ordered MgSe0.5S0.5 [R-3m], Mg-site Li, at the chemical potential limit most favorable to the defect
functional: r²SCAN with HSE06 band edges
remark: further charges may be stable
ΔE_f(q = 0) with the Fermi energy at the VBM: 0.84 eV
ΔE_f(q = -1) with the Fermi energy at the VBM: 1.07 eV

tilasite (CaMg(AsO4)F), self-trapped hole polaron
functional: r²SCAN
polaron binding energy: 1.13 eV
E_t − E_v: 2.75 eV
distortion energy E_dist: 1.62 eV

C4H8K2N4NiO10 [P21/c], (001)-oriented surface, top layer H (out of H2ON), then HO, half a layer of O, half a layer of O, N, K, HON (out of H2ON) and C, from the bulk band edges
functional: r²SCAN+U+rVV10
electron affinity (EA): 2.60 eV

baddeleyite (zirconium(IV) oxide), O-site C adjacent to interstitial H
functional: HSE
remark: C_O–H_i(+7) may not be converged
total magnetic moment in charge state +7: 0 μB

Bi2Se2S [R3m], interstitial H, at the chemical potential limit most favorable to the defect
functional: r²SCAN+rVV10 with HSE06 band edges
ΔE_f(q = +1) with the Fermi energy at the VBM: 0.13 eV
ΔE_f(q = 0) with the Fermi energy at the VBM: 1.24 eV
ΔE_f(q = -1) with the Fermi energy at the VBM: 2.57 eV

ordered Hf0.75Zr0.25O2 [I-42m], (114)-oriented surface, top layer half a layer of O, then half a layer of O and HfZr, from the bulk band edges
functional: r²SCAN
IP: 8.30 eV

CdZn2S3 [Cc], Zn-site Li, 4a position (0.0, 0.25, 0.5), optimal growth conditions for forming this defect
functional: r²SCAN with HSE06 band edges
remark: further charges may be stable
ΔE_f(q = +1) with the Fermi energy at the VBM: 1.20 eV
ΔE_f(q = -1) with the Fermi energy at the VBM: 1.50 eV

Zr6O [P-31m], (0001)-oriented surface, top layer half a layer of O, then 3 Zr
functional: r²SCAN
surface formation energy: 1.66 J/m^2

BaBiSbO6 [P-31c], Sb-on-Bi antisite
functional: r²SCAN with HSE06 band edges
remark: Its formation energy is below zero at every Fermi level, so either the crystal takes up this defect in bulk, or a competing phase that would limit it isn't listed
emission linewidth at 300 K for electron capture by the +1 charge state: 0.77 eV

La2CoMnO6 [R-3]
functional: r²SCAN+U
volume per atom: 11.8 Å3/atom

X1-lanthanum monosilicate, (10-1)-oriented surface, top layer O, then 2 O, from the bulk band edges
functional: r²SCAN
IP: 6.22 eV

Mg6Bi2PN [Fm-3m], (110)-oriented surface, top layer 2 Mg, then Mg2Bi2PN, from the bulk band edges
functional: HSE
electron affinity (EA): 3.00 eV

nickel digermanide (NiGe2) [Cmce], dilute Ru dopant
functional: r²SCAN
remark: it replaces Ni
dissolution energy at saturation: -0.05 eV
volume change ΔV: 3.3 Å³ per solute atom

BaS [Pm-3m], (110) surface, ending in BaS over BaS
functional: r²SCAN+rVV10
surface formation energy: 0.70 J/m^2

HgCdTeSe [R3m], F on Se's site, in the growth that favours it most
functional: r²SCAN+rVV10 with HSE06 band edges
E_form (E_F at midgap): 1.14 eV

wurtzite-derived Mg2PN3, N-site Si, 8b site (0.14, 0.2, 0.55)
functional: HSE
E(+3/+2) - E_VBM: 0.58 eV
E_CBM - E(+3/+2): 4.49 eV
E(+2/+1) - E_VBM: 1.15 eV
E_CBM - E(+2/+1): 3.91 eV
E(+1/0) - E_VBM: 1.53 eV
E_CBM - E(+1/0): 3.54 eV